{"compound": "Y4ZnAl12", "space_group": "Im-3m", "method": "r2SCAN", "reflectivity at 450 nm [%]": 66, "reflectivity at 550 nm [%]": 67, "reflectivity at 633 nm [%]": 65, "reflectivity at 650 nm [%]": 65}
{"compound": "K2ThF6", "space_group": "Immm", "method": "r2SCAN", "atomic volume [A^3/atom]": 17.6}
{"compound": "YZrAg6", "space_group": "Pmm2", "method": "r2SCAN", "occupation n_4d per Y atom": 2.3, "Y 4d-band center vs. EF (occupied states) [eV]": -2.46, "occupation n_4d per Zr atom": 3.2, "Zr 4d-band center vs. EF (occupied states) [eV]": -2.03, "occupation n_4d per Ag atom": 9.8, "Ag 4d-band center vs. EF (occupied states) [eV]": -5.15}
{"compound": "Ti10Sn3Sb3", "space_group": "P-62m", "method": "r2SCAN", "dNN(Ti–Ti) [Å]": 2.67, "NN Ti–Sn separation [Å]": 2.72, "NN Ti–Sb separation [Å]": 2.78}